First-principles data

At the HSE06 level, a Ge dangling bond (backed by two Ge and one O) with added Cl near the interface of GeO2 on Ge(001) (0.8 Å into the Ge from interface 1) (remark: one site in one model; shallow levels aren't counted; a lower structure may be missing) shows a q for all EF within the Ge band gap of 0.00 e.
According to TASK, interstitial O near the interface of Al2O3 on Ge(001) (0.1 Å into the amorphous Al2O3 from interface 2, the lower (001) face of Ge against Al2O3, bonded to 1 Al + 2 Ge at charge 0, bonded to 2 Ge at charge -2) (remark: one site in one model; shallow levels aren't counted; the defect moves or rebonds away from this site) has a q for all EF within the Ge band gap of 0.00 e.
According to TASK, an O vacancy near the interface of HfO2 on Ge(001) (1.1 Å into the amorphous HfO2 from interface 2, the lower (001) face of Ge against HfO2, at a site bonded to 1 Ge + 1 Hf) (remark: one site in one model; shallow levels aren't counted; includes a wider rearrangement of the stack; a nearby site is lower; a lower state of another sort isn't counted) has a q for all EF within the Ge band gap of 0.00 e.